Calculated properties

Within r²SCAN, $\mathrm{Va_{La}}^{0}$ in La$_{3}$Y$_{3}$ScSe$_{8}$ (R$\bar{3}$m) (relative to the pure elements, supercell of 30 atoms) is found to have a defect formation enthalpy ΔH$_{f}$ of 1.68 eV.